DFT results

With the study of doping limits (r2SCAN, against HSE06's band edges), we obtain for orthorhombic Ga$_{2}$AlN$_{3}$ (Cmc2$_{1}$, No. 36) an E$_{F}$ − E$_{V}$ at the p-type doping limit of 0.28 eV and an n-type pinning energy below the CBM of -0.67 eV.
With the study of doping limits (r2SCAN+rVV10, against HSE06's band edges), we obtain for orthorhombic barium nitridoborate (P2$_{1}$2$_{1}$2$_{1}$, No. 19) an E$_{F}$ − E$_{V}$ at the p-type doping limit of 1.17 eV.
Calculations on BaMgTe2 (Pnma) with the study of doping limits (r2SCAN, against HSE06's band edges) yield an E$_{F}$ − E$_{V}$ at the p-type doping limit of -0.08 eV.
With the study of doping limits (r2SCAN, against HSE06's band edges), we obtain for BiAl(BO3)2 (R-3) an E$_{F}$ − E$_{V}$ at the p-type doping limit of 0.92 eV and an n-type pinning energy below the CBM of 1.94 eV.